- Ba2LaO6Ta (R-3), Nb_{Ta} defect, 25% Nb-doped: HSE06 cell parameter a 6.140 Å, lattice parameter c 14.79 Å, average distance from the dopant site to its 6 nearest neighbors 1.996 Å, relative change in volume per atom -0.075 %
- tavorite FFeO4S (C2/c), Ni_{Fe} defect, 1/4 substitution: r2SCAN (remark: not the ground state) cell parameter a 7.243 Å, b 7.138 Å, lattice parameter c 7.229 Å, average distance from the dopant site to its 6 nearest neighbors 1.943 Å, relative change in volume per atom -1.928 %
- Mo3Te4 (R-3), Mn_{Mo} defect, 1/12 substitution: r2SCAN cell parameter a 10.38 Å, lattice parameter c 11.80 Å, average distance from the dopant site to its 9 nearest neighbors 2.663 Å, relative change in volume per atom -1.554 %
- Hf6In2S (Fm-3m): r2SCAN cell parameter a 9.179 Å
- Ga3Lu5O (Fmmm): r2SCAN cell parameter a 10.56 Å, b 10.56 Å, lattice parameter c 13.72 Å
- GePd4Pt2Si2 (P1), Fe_{Pt} defect (3-fold site), 1/6 substitution: PBEsol cell parameter a 3.503 Å, b 6.470 Å, lattice parameter c 6.505 Å, average distance from the dopant site to its 3 nearest neighbors 2.584 Å, relative change in volume per atom -0.579 %
- GeSi7Ti6Zr2 (Cm): r2SCAN cell parameter a 10.19 Å, b 7.375 Å, lattice parameter c 8.348 Å
- AsC2Ti3 (P63/mmc): r2SCAN cell parameter a 3.158 Å, lattice parameter c 16.93 Å
- Li2O3Zr (Cmmm): HSE06 cell parameter a 4.191 Å, b 9.505 Å, lattice parameter c 3.220 Å, crystallographic density Dx 3.963 g/cm3, average nearest-neighbor distance 1.978 Å, shortest interatomic distance 1.919 Å; vs observed: Li2O3Zr (C2/c): density 4150 kg/m³, or 4.15 g/cm³ (298 K, theoretical density)
- Co2Mo, (001) thin film, thickness ≈ 8 Å, indexed as {0001} in the underlying hexagonal cell: PBEsol cell parameter a 2.589 Å, b 13.21 Å, average nearest-neighbor distance 2.438 Å, vertical distance between the top and bottom atoms 6.125 Å
- SSe5Zr3 (P3m1), Nb_{Zr} defect (site 1 of 3), 1/12 substitution: r2SCAN+D3(BJ) cell parameter a 3.741 Å, lattice parameter c 18.34 Å, average distance from the dopant site to its 6 nearest neighbors 2.572 Å, relative change in volume per atom -1.425 %
- MoS3SeTa (Cm), F_{S} defect (site 1 of 3), 1/18 substitution: r2SCAN+D3(BJ) cell parameter a 12.42 Å, b 3.271 Å, lattice parameter c 5.673 Å, average distance from the dopant site to its 3 nearest neighbors 2.225 Å, relative change in volume per atom -0.697 %